First-principles data

crystal & symmetry & case & functional & remark & result \\
\hline
STO & Pm$\bar{3}$m, No. 221 & cleavage along the (110) plane, cubic perovskite, symmetric cleavage that splits one layer's atoms between the two halves, both faces O-terminated & r2SCAN+rVV10 on r2SCAN geometries & not checked against measurements; in r2SCAN the structure is unstable, or nearly so, even before it's strained; may depend on the slab's thickness & relaxed W$_{sep}$ (1×1 cell, total for the two surfaces) 2.97 J m-2 \\
lead(II) selenide & Fm$\bar{3}$m, No. 225 & cleavage along the (110) plane, stepped cut, 6.18 × 8.74 Å cell & HSE06 on r2SCAN geometries & not checked against measurements & Griffith work of fracture after relaxation (both fracture surfaces together, lowest-energy structure identified by r2SCAN) 0.528 J m-2 \\
CuAu & P4/mmm & cleavage on the (110) plane, L10 structure, cut between atomic planes 1.42 Å apart, with Cu outermost on one side and Au on the other & r2SCAN & not checked against measurements & relaxed W$_{sep}$ (1×1 cell, total for the two surfaces) 2.71 J m-2; unrelaxed cleavage energy (total for both faces) 2.92 J m-2; ideal cleavage strength (rigid separation) 17.2 GPa; opening displacement at peak traction 0.7 angstrom; rigid decohesion energy per bond crossing the cleavage plane 0.31 eV \\
iridium & Fm$\bar{3}$m, No. 225 & (111) cleavage through a layer of substitutional Mo on Ir sites, 3.91 Mo atoms/nm² (1 per 4 primitive surface cells), charge-neutral supercell, cleaved between atomic layers 2.22 Å apart & r2SCAN & not checked against measurements & energy per unit cross-sectional area to cleave into two relaxed surfaces 5.26 J m-2 \\
SiO2 & P3121 & cleavage on the (10-10) plane, α-quartz structure, a corrugated cut whose sides interlock by 1.15 Å, with O outermost on both sides, reconstructed in a cell of 7.31 × 7.31 Å at 96° & r2SCAN & not checked against measurements; the slab may have begun to change phase, so it may depend on the thickness; may depend on the slab's thickness & Griffith work of fracture after relaxation (both fracture surfaces together, lowest-energy structure identified by r2SCAN) 1.882 J m-2 \\
niobium disilicide & P6$_{2}$22, No. 180 & cleavage along the (0001) plane, C40 structure, cleaved between layers 2.19 Å apart, both surfaces terminated by Nb and Si & r2SCAN & not checked against measurements; r2SCAN probably overstates the clean faces' magnetism & relaxed W$_{sep}$ (1×1 cell, total for the two surfaces) 4.79 J m-2; unrelaxed cleavage energy (total for both faces) 4.91 J m-2; ideal cleavage strength (rigid separation) 37.0 GPa; opening displacement at peak traction 0.54 angstrom; rigid decohesion energy per bond crossing the cleavage plane 1.02 eV \\
ScN & Fm-3m & cleavage on the (110) plane, cut between atomic planes 1.59 Å apart, with Sc and N outermost on both sides & PBEsol on rescaled r2SCAN geometries & not checked against measurements & relaxed W$_{sep}$ (1×1 cell, total for the two surfaces) 5.80 J m-2; unrelaxed cleavage energy (total for both faces) 6.46 J m-2; critical stress σ$_{c}$ for rigid cleavage, estimated at the r²SCAN peak-stress opening 41.3 GPa \\
molybdenum & Im$\bar{3}$m, No. 229 & (100) cleavage through a layer of substitutional Ge on Mo sites, 2.52 Ge atoms/nm² (1 per 4 primitive surface cells), charge-neutral supercell, cleaved between atomic layers 1.58 Å apart & r2SCAN & not checked against measurements; r2SCAN probably overstates the clean faces' magnetism & energy per unit cross-sectional area to cleave into two relaxed surfaces 6.00 J m-2 \\